a-InGaZnO₄ obtained at a quenching rate of 3 K ps⁻¹, O atom (neighbours Ga at 1.82 Å (which has 4 O), Zn at 2.03 Å (4 O), In at 2.10 Å (6 O)), defect-free, melt-quenched sample 5, broadened by 1 eV, energy scale aligned to the experimental peak of ZnO by r²SCAN with half a core hole (remark: such values missed their lab check; a learned potential made the glass) => onset of the O K-edge absorption (where the cross-section reaches 0.25 Mb) 532.15 eV, centroid of the O K-edge absorption (over 528 to 548 eV) 538.74 eV, peak energy of the O K-edge absorption (1st of 2 peaks) 534.9 eV, peak energy of the O K-edge absorption (2nd of 2 peaks) 538.7 eV